First-principles data

| Compound | Space group | Case | measured | Theory | Remark | Result |
|---|---|---|---|---|---|---|
| BiFeO3 | R3c, rhombohedral | ε_biax = +0.5% in the (0001) plane | unstrained BiFeO3 (R3c): ordered moment 3.8 μB (for Fe, approximate) | revTPSS | not the ground state | density of electronic states g(E) within roughly 0.2 eV on either side of the Fermi level 0.552 states/eV per atom; spin polarization ratio near the Fermi energy -53.74 %; maximum spin magnetic moment on a single atom 2.955 Bohr magnetons |
| NaMg4LaBi4 | P2/m, monoclinic | - | - | DFT-PBEsol | - | lattice parameter a 7.651 Å; unit-cell parameter b 4.767 Å; lattice constant c 8.244 Å; volumetric mass density 6.047 g/cc; ⟨dNN⟩ 2.991 Å; β angle of the conventional unit cell 90.23 degrees |
| Ta2Nb2CN3 | P4/mmm, tetragonal | at 6 GPa | - | DFT-r2SCAN | - | density of electronic states g(E) within roughly 0.2 eV on either side of the Fermi level 0.444 states/eV per atom |
| Y2Ti2O3S3 | P-4m2, tetragonal | - | - | DFT-PBEsol | - | density of electronic states g(E) within roughly 0.2 eV on either side of the Fermi level 0.555 states/eV per atom; spin polarization ratio near the Fermi energy -9.78 %; maximum spin magnetic moment on a single atom 0.141 Bohr magnetons |